Computed values

## ordered In0.5GaAl0.5O3 (R-3), at 2.5 GPa
hybrid DFT (HSE06) results
calculated direct gap E_g,dir: 4.719 eV

## BeZn3S4 (P-43m)
mTASK results
m_h* (harmonic average over directions): 0.507 m_e

## Be3Hg2SSe4 (R3m)
r2SCAN+SOC results
V/N: 20.9 Å^3/atom

## AlBNP (Pmm2)
rSCAN results
DOS near E_F (about ±0.2 eV): 0.152 states/eV per atom
⟨v_F⟩: 8.884 10⁵ m/s

## SrCa2P2 (P-3m1)
DFT-LDA results
V/N: 26.9 Å^3/atom

## SrIrCoB2 (I-4m2)
PBEsol+DMFT results
maximum long-time d-shell magnetic moment in the paramagnetic phase: 0.051 μB
maximum instantaneous local moment of a d shell: 1.381 μB
quasiparticle mass enhancement: 1.137

## NbPt2Al3 (P4/mmm)
DFT (PBEsol) results
formation enthalpy: -0.74 eV per atom

## CsRb2NbSe3Te (Cm)
AM05 results
calculated energy gap: 1.84 eV

## SrCaAuSb (F-43m)
BEEF-vdW results
remark: without LO-TO splitting
ω_max(Γ): 139 cm-1

## Sn3Zn3Te5Se (Cm)
r2SCAN+rVV10 results
remark: without LO-TO splitting
ω_max(Γ): 238 cm-1

## ordered NaBeAs0.5P0.5 (Imma)
LDA (VWN) results
calculated energy gap: 1.32 eV

## ordered Mg0.75Cd0.25O (P-43m)
vdW-DF3-opt1 results
bulk modulus K: 116 GPa